First-principles data

crystal  symmetry  system  method  remark  result  experimental value
Cd3Se3TeZn  Cm  uniaxial [100] strain of -0.75%  Stillinger-Weber (force field)  without LO-TO splitting  highest phonon wavenumber at q = 0 (without LO–TO splitting) 298 cm⁻¹  -
β-Ga2O3  C2/m  under biaxial strain of +2.4% in the (100) plane  r²SCAN+D4  without LO-TO splitting  highest phonon wavenumber at q = 0 (without LO–TO splitting) 744 cm⁻¹  unstrained Ga2O3 (β, C2/m): highest zone-centre phonon = 766.7 cm⁻¹ (298 K, Ag(10), highest Raman-active mode)
CaLaCuGa  F-43m  -  PET-MAD-S 1.6 (machine-learned potential)  -  incompressibility 47 GPa  -
In3Ga4P7  R3m  -  TM  doubtful: it includes the strain energy of another functional's geometry  ΔEf -0.2 eV per atom  -
CoNiP  P4/nmm  -  MACE-MPA-0 (machine-learned potential)  -  cell volume per atom 11 Å³/atom  -
Al2Pd  Fm-3m  under biaxial strain of +2.4% in the (001) plane  PBEsol  -  cell volume per atom 17 Å³/atom  -
CF5NS2  P-1  at 3 GPa  rVV10  -  calculated bandgap energy 2.4 eV  -
TiPdP  P-62m  -  PBEsol  -  ΔEf -1.0 eV per atom  -
6H-CSi  P63mc  -  GW (G₀W₀@HSE06)  -  calculated minimum vertical band gap 4.428 eV  CSi (cubic, F-43m): smallest direct gap = 6.0 eV (300 K)
Hf2IrCo3  R-3m  -  r2SCAN  doubtful: the cells may be in different spin or electronic states, so their differences needn't come from the stated change  lattice parameter a 4.791 Å; lattice constant c 13.21 Å  -
Al2BGaN4  I-4  -  PET-OMat-S (machine-learned potential)  -  lowest optical-branch frequency at the BZ center (negative for an imaginary mode) 273.9 cm⁻¹; Tr(κL)/3 at 300 K 56.49 W m-1 K-1; basal-plane (⊥ c) lattice thermal conductivity at T = 300 K 60.59 W m-1 K-1; c-axis lattice thermal conductivity at 300 K 48.30 W m-1 K-1; isotopically pure lattice thermal conductivity κ_pure at 300 K, averaged over x, y and z 59.68 W m-1 K-1  -
AlSiSr  I41md  -  r2SCAN  doubtful  ρ0λ along c 23.28 10⁻¹⁶ Ω m²  -
Cd5MgS3Se3  P3m1  -  GW (G₀W₀@r²SCAN)  -  calculated bandgap energy 2.0 eV  -
Ba4OTe3  Pm-3m  -  r²SCAN+D3(BJ)  without LO-TO splitting  highest phonon wavenumber at q = 0 (without LO–TO splitting) 134 cm⁻¹  -
Pd2ScY  Fm-3m  using the YScCu2 cell parameters  PBEsol  without LO-TO splitting  highest phonon wavenumber at q = 0 (without LO–TO splitting) 218 cm⁻¹  -
Nb2Mn3Ge  R-3m  -  r2SCAN  -  density of states within about 0.2 eV of the Fermi energy 0.760 states/eV per atom; spin polarization near EF -5.60 %; maximum site-projected spin moment 2.235 Bohr magnetons  -
CN2Si  Pmn21  under biaxial strain of +1% in the (001) plane  r2SCAN  -  calculated minimum vertical band gap 2.478 eV  -
HfS3SnTe  P3m1  using the TiSnS3Te cell parameters  r²SCAN+D3(BJ)  -  calculated bandgap energy 0.0 eV  -
ZrPtNi4  F-43m  at 2.5 GPa  HSE12s  -  lowest optical-branch frequency at the BZ center (negative for an imaginary mode) 128.5 cm⁻¹  -
AgGaMg2Te4  I-42m  uniaxial [001] strain of +4.5%  r2SCAN  -  cell volume per atom 33 Å³/atom  -
PbTe3Zn2  Imm2  -  GAM  doubtful: the cell is unstable against strain in DFT  incompressibility 28 GPa  -
BiCl6MgRb  P312  -  PBEsol  -  calculated bandgap energy 3.9 eV  -
MgIn2SnO6  P-3m1  -  rVV10  -  lowest optical-branch frequency at the BZ center (negative for an imaginary mode) 55.98 cm⁻¹  -
AlNaO6PbSn  R3  -  SCAN  -  energy relative to the composition-weighted average of NaAlPb2O6 and NaAlSn2O6 in their R3 forms -6.525 meV/atom  -